1. UO3 (Pm-3m), electrons: r2SCAN with spin–orbit coupling (remark: The undoped crystal's own electrons and holes change the coefficient by 10 μV/K or more up to 10¹⁹ per cm³ at 900 K, and the second set's often at heavier doping and lower temperature too. Those values, of which some even have their sign reversed, hang on the gap, and on giving electrons and holes the same relaxation time. r2SCAN usually makes a gap too narrow. HSE06 gives these bands a gap of 2.39 eV) maximum S²σ/τ at 300 K 6.2 ×10¹⁰ W/(m K² s), maximum S²σ/τ at 600 K 16 ×10¹⁰ W/(m K² s), maximum S²σ/τ at 900 K 23 ×10¹⁰ W/(m K² s)
2. BaMn₃(PO₄)₃ (Imma, #74): r2SCAN+U and HSE06 static dielectric constant 9.1
3. CuNiP₂O₇ (C2, #5): r2SCAN+U volume 10.6 Å³/atom
4. BaMg₂Sb₂ (P3̄m1, #164): HSE06 with spin–orbit coupling Seebeck coefficient α at 600 K without doping -135 μV/K, Seebeck coefficient α at 900 K without doping -117 μV/K
5. tristrontium dibismuthide (Sr₃Bi₂) (R3̄, #148): r2SCAN with spin–orbit coupling (remark: The undoped crystal's own electrons and holes change the coefficient by 10 μV/K or more up to 10¹⁸ per cm³ at 300 K, up to 10¹⁹ at 600 K and up to 10¹⁹ at 900 K, and the second set's often at heavier doping and lower temperature too. Those values hang on the gap, and on giving electrons and holes the same relaxation time. r2SCAN usually makes a gap too narrow. HSE06 gives these bands a gap of 0.25 eV) intrinsic Seebeck coefficient along the a axis at 300 K -52 μV/K, intrinsic Seebeck coefficient along the a axis at 600 K -48 μV/K, intrinsic Seebeck coefficient along the a axis at 900 K -7 μV/K, undoped c-axis Seebeck coefficient at 300 K 182 μV/K, undoped c-axis Seebeck coefficient at 600 K 182 μV/K, undoped c-axis Seebeck coefficient at 900 K 182 μV/K
6. Fe(NH₃)₂C₂O₄ (C2/c, #15): r2SCAN+U+rVV10 average vibrational frequency of the iron atoms 192 cm⁻¹, average vibrational frequency of the carbon atoms 958 cm⁻¹, average vibrational frequency of the oxygen atoms 495 cm⁻¹, average vibrational frequency of the nitrogen atoms 544 cm⁻¹, average vibrational frequency of the hydrogen atoms 1718 cm⁻¹
7. scandium digermanide (ScGe₂) (Cmcm, #63), absolute temperature 600 K: r²SCAN median phonon group velocity (heat-carrying modes, κ_max direction) 2.2 km/s, median phonon scattering time for heat-carrying modes in the direction of best heat conduction 4.3 ps
8. BaCu₈As₄ (I4/m, #87): GGA-PBEsol ħω_p 3.4 eV, ⟨v_F²⟩^(1/2) 0.46 ×10⁶ m/s, ħω_ln 12 meV, root-mean-square phonon energy ħω_2 weighted by electron–phonon coupling 15 meV, electron-phonon coupling constant λ times mean square phonon energy 74 meV², median phonon energy weighted by α²F(ω)/ω 12 meV
9. Cs₂Li₃I₅ (C2/m, #12): r2SCAN+rVV10 calculated min. direct gap 4.55 eV, calculated E_gap with SO coupling 4.29 eV
10. GaO (P41212): r²SCAN largest thickness-shear coupling k² 0.2 %, maximum effective transverse piezoelectric stress constant of a clamped thin film 0.12 C/m2, highest figure of merit for piezoelectric energy harvesting 0.2 GPa
11. YSc₆S₈ (Fm3̄m, #225): r²SCAN SC transition temperature (mu star = 0.10) 1.4 K, SC transition temperature (mu star = 0.16) 0.27 K
12. soddyite (U₂SiO₈·2H₂O), holes: r2SCAN with spin–orbit coupling Seebeck coefficient α for a doping density of 1e+18/cm³ at 900 K 719 μV/K, Seebeck coefficient α for a doping density of 1e+19/cm³ at 900 K 520 μV/K, Seebeck coefficient α for a doping density of 1e+20/cm³ at 900 K 323 μV/K, Seebeck coefficient α for a doping density of 1e+21/cm³ at 900 K 133 μV/K
13. tungsten(IV) telluride (WTe₂) (Pmn2₁, #31), electron carriers: HSE06 with spin–orbit coupling Seebeck coefficient α for a doping density of 1e+18/cm³ at 300 K -7 μV/K, Seebeck coefficient α for a doping density of 1e+19/cm³ at 300 K -14 μV/K, Seebeck coefficient α for a doping density of 1e+20/cm³ at 300 K -58 μV/K, Seebeck coefficient α for a doping density of 1e+21/cm³ at 300 K -21 μV/K
14. ZnTe (F-43m), holes: r2SCAN with spin–orbit coupling maximum power factor divided by relaxation time at 900 K with a Seebeck coefficient magnitude of at least 100 μV/K 32 ×10¹⁰ W/(m K² s)
15. BaMo₂O₅(SeO₃)₂ (Cmc2₁, #36): r²SCAN highest polar LO phonon frequency 986 cm⁻¹
16. Ag2CrS2F (P-3m1): r2SCAN and PBEsol+U high-frequency dielectric constant ε_∞ 12.9, ionic contribution to the dielectric constant 10.6, index of refraction 3.60, birefringence 0.734, normal-incidence reflectance below the band gap 0.319, electronic polarizability 18.8 Å³ per formula unit